First-principles data

A C–Be defect pair (CN–BeB) in hexagonal BN (at the measured lattice, charge 0, spin 1, about C2v symmetry, nucleus: B with 3 N at 1.42 to 1.47 Å, 4.02 Å from the atom with the most spin, mean of 2 alike) was studied in r2SCAN on HSE06 geometries (remark: the ground state is unsure; in a test radical the isotropic part was over 25% off the all-electron value), where its isotropic ¹¹B hyperfine coupling a equals 3.82 MHz and its axial ¹¹B hyperfine coupling b (A∥ = a + 2b) equals 1.02 MHz.